Calculated properties

- Fr2Sb3 (Fmmm, orthorhombic): r2SCAN+rVV10 E above hull 18 meV atom⁻¹, ρ 5.46 g cm⁻³, formation energy with SOC -0.462 eV atom⁻¹
- KCr3O5 (C2/m, monoclinic): r2SCAN+U formation energy from the elements -2.3 eV atom⁻¹
- LiCoGeO4 (Imma, orthorhombic): r2SCAN+U electric field gradient V_zz at Li -0.006 ×10²¹ V/m², asymmetry parameter of the electric field gradient at Li 0.39, absolute value of eQV_zz/h at the lithium nucleus 0.0057 MHz, Li NQR frequency ν_NQR (highest line) 0.0029 MHz, electric field gradient V_zz at Co 1.15 ×10²¹ V/m², asymmetry parameter of the electric field gradient at Co 0.12
- Ba3Ti2S7 (Cmmm, orthorhombic): r2SCAN+rVV10 m*_DOS (electrons) 0.73 m0, effective density of states in the conduction band at 300 K 1.6e+19 cm⁻³, spacing of the two lowest CBs 0.00 eV, m_h* 1.8 m0, hole density-of-states effective mass 6.8 m0, VB effective density of states at 300 K 4.5e+20 cm⁻³
- CoNi7Pt4 (P-1, triclinic): DFT (r2SCAN) electric field gradient V_zz at Co -3.27 ×10²¹ V/m², asymmetry parameter of the electric field gradient at Co 0.50, absolute value of eQV_zz/h at the cobalt nucleus 33.2 MHz, Co NQR frequency ν_NQR (highest line) 6.93 MHz
- VNi3 (Pmmn): DFT (r2SCAN) C11 426 GPa, C12 135 GPa, C13 156 GPa, C22 419 GPa, C23 168 GPa, C33 397 GPa
- BaPd4Bi12 (Im-3, cubic): r2SCAN+rVV10 (remark: metallic, and in good metals electrons carry most of the heat) ratio of bulk to shear moduli (K/G) 3.69, longitudinal sound velocity v_L 3.00 km/s, transverse sound velocity 1.34 km/s, average speed of sound 1.51 km/s, Debye temperature T_D 147 K, theoretical minimum κ_L 0.34 W m⁻¹ K⁻¹
- YOS (Cmce, orthorhombic): DFT (r2SCAN) average Bader charge of Y 2.17 e, average Bader charge of O -1.43 e, average Bader charge of S -0.74 e